{"formula": "Y3AsS3", "sg": "Cm, No. 8", "case": "lattice fixed to that of In3AsS3", "xc": "GW (G0W0 from r2SCAN)", "calculated smallest direct gap [eV]": 2.712, "median energy of the optical transitions [eV]": 6.146}
{"formula": "brownmillerite Sr2In2O5", "sg": "Ima2", "case": "-0.5% uniaxial strain along [010]", "xc": "HSE", "calculated smallest direct gap [eV]": 2.346, "energy relative to the unstrained cell [meV/atom]": 0.194, "uniaxial stress, positive in tension [GPa]": -0.655}
{"formula": "O2ClF", "sg": "Cc", "xc": "TASK", "calculated smallest direct gap [eV]": 4.923}
{"formula": "CsRhSe2", "sg": "R-3m", "xc": "HSE", "calculated smallest direct gap [eV]": 1.781}